First-principles data

- ruthenium aluminide (RuAl) (Pm-3m, #221), vacancy-mediated Zn diffusion, substitutional on the Ru site, paired with V_Ru: optB86b-vdW on r²SCAN geometries (remark: the same calculation in r2SCAN missed its lab check; an upper bound) Q at fixed vacancy concentration 2.10 eV